| crystal | symmetry | case | theory | electron affinity (EA) [eV] |
|---|---|---|---|---|
| CaBi2O4 | No. 12 | (010) facet, 8.8 Å film | SOGGA | 2.68 |